Dy6UO12 [P21/c, #14] was studied in HSE (remark: 4f levels left out), where its calculated direct gap Eg^dir equals 3.38 eV.
Ca2Ga2O5 [Pbca] was studied in HSE, where its calculated direct gap Eg^dir equals 4.91 eV, its ρ_calc equals 4.32 g/cm3 and its energy relative to the most stable decomposition products equals 13 meV per atom.
Within r²SCAN, Tl2Sb2O(PO4)2 [P21, #4] is found to have a calculated direct gap Eg^dir of 3.13 eV.
RuIn3 [P42/mnm] was studied in r²SCAN, where its calculated direct gap Eg^dir equals 0.77 eV.
Within HSE, Ge13Se3 [Pmma, #51] is found to have a calculated direct gap Eg^dir of 0.28 eV, a ρ_calc of 4.69 g/cm3 and an energy relative to the most stable decomposition products of 29 meV per atom.
Within HSE, Cs2AuPO4 [C2/m] is found to have a calculated direct gap Eg^dir of 3.86 eV.
Lu2ScAlO6 [P21/c, #14] was studied in HSE, where its calculated direct gap Eg^dir equals 6.63 eV.
AuInSiTe4 [I-4, #82] was studied in HSE, where its calculated direct gap Eg^dir equals 0.87 eV.
K4Ga3AlO8 [Pca21, #29] was studied in HSE, where its calculated direct gap Eg^dir equals 5.17 eV.
ZnNiP2O7 [P21/c, #14] was studied in r²SCAN+U, where its calculated direct gap Eg^dir equals 4.32 eV.
Li2Sn2Te3 [R-3m, #166] was studied in HSE, where its calculated direct gap Eg^dir equals 0.99 eV.
AgBiTi2O6 [Pmc21, #26] was studied in HSE, where its calculated direct gap Eg^dir equals 3.57 eV.
Li2Sr2Ca2Ge2Te4Se3 [R-3m] was studied in HSE, where its calculated direct gap Eg^dir equals 2.33 eV and its calculated band gap with SOC equals 1.87 eV.
La2Si7C5N4F2 [Cmc21, #36] was studied in HSE, where its calculated direct gap Eg^dir equals 2.90 eV.
Within HSE, Ag2InAlO4 [P-3m1, #164] is found to have a calculated direct gap Eg^dir of 3.00 eV.
CsNdSb4O12 [P-31m, #162] was studied in HSE (remark: 4f levels left out), where its calculated direct gap Eg^dir equals 4.94 eV and its calculated band gap with SOC equals 4.83 eV.